r2SCAN+U gives EuAu$_{2}$Si$_{2}$ [I4/mmm] a T$_{CW}$ of -39 K. In the lab, EuAu2Si2 (I4/mmm) shows a Curie-Weiss temperature of -5 K.

DFT-r2SCAN predicts that NiCo$_{3}$Cr$_{8}$S$_{16}$ [R3m] has a T$_{CW}$ of -194 K.

DFT-r2SCAN predicts that Sr2YCu2CoO7 [Fmmm] has a T$_{CW}$ of 133 K.

r2SCAN+U gives EuPt2Si2 [I4/mmm] a T$_{CW}$ of 2.9 K.

DFT-r2SCAN predicts that VNi$_{3}$Ga$_{2}$ [P4/mmm] has a T$_{CW}$ of 166 K.

DFT-r2SCAN gives LaMnFeO$_{5}$ [Pbam] a T$_{CW}$ of -180 K.

DFT-r2SCAN gives Ni$_{2}$VSn [C2/m] a T$_{CW}$ of -137 K.

DFT-r2SCAN gives CaNiPt$_{2}$ [R$\bar{3}$m] a T$_{CW}$ of -15 K.

DFT-r2SCAN predicts that Ta2Mn3Ni [R-3m] has a T$_{CW}$ of -129 K.

r2SCAN+U gives BaEuCu$_{2}$S$_{2}$F$_{2}$ [P4mm] a T$_{CW}$ of 0.74 K.

DFT-r2SCAN predicts that Ba5Ru2O9(O2) [C2/c] (remark: The state that began with all its spins parallel has moments of quite other sizes, and lies 264 meV per spin above this order in r2SCAN, which is far more than in the model. So its spins don't follow the model, and none of these values can be relied on) has a T$_{CW}$ of -155 K.

DFT-r2SCAN predicts that Mn2Si [I4/mmm] (remark: With all its spins parallel, the crystal lies 122 meV per spin above this order in r2SCAN, which is far less than in the model. So its spins don't follow the model, and none of these values can be relied on) has a T$_{CW}$ of -1880 K. Experiment gives Mn2Si (phase not stated) a Curie-Weiss temperature of -5 K.

DFT-r2SCAN predicts that V6NS2 [C2/m] has a T$_{CW}$ of -253 K.

DFT-r2SCAN predicts that ScTiSb [P4/nmm] (remark: The state that began with all its spins parallel has moments of quite other sizes, and lies 17 meV per spin above this order in r2SCAN, which is far more than in the model. So its spins don't follow the model, and none of these values can be relied on) has a T$_{CW}$ of 69 K.

r2SCAN+U predicts that Eu$_{2}$GeS$_{4}$ [P2$_{1}$] has a T$_{CW}$ of 2.2 K.

DFT-r2SCAN gives Fe$_{2}$In$_{2}$O$_{7}$ [Fd$\bar{3}$m] a T$_{CW}$ of -301 K.

r2SCAN+U gives EuPS$_{3}$ [P2$_{1}$/c] a T$_{CW}$ of 0.25 K.

DFT-r2SCAN gives Ba$_{6}$Fe$_{25}$S$_{27}$ [P$\bar{4}$m2] a T$_{CW}$ of -164 K and an exchange stiffness coefficient of 2.9 pJ/m.

DFT-r2SCAN predicts that LaMn$_{4}$Si$_{2}$ [Cmmm] has a T$_{CW}$ of -2060 K.

DFT-r2SCAN gives TiPtGa [P6$_{3}$/mmc] a T$_{CW}$ of -6.5 K.

DFT-r2SCAN gives Ti$_{2}$NbV [F$\bar{4}$3m] a T$_{CW}$ of 1190 K.

DFT-r2SCAN predicts that LaRhTiO$_{6}$ [C2] has a T$_{CW}$ of 13 K.

DFT-r2SCAN gives Y2Zr2GaSb [I4mm] a T$_{CW}$ of 244 K.

DFT-r2SCAN predicts that Ag$_{2}$CrO$_{2}$ [P$\bar{3}$m1] has a T$_{CW}$ of 105 K.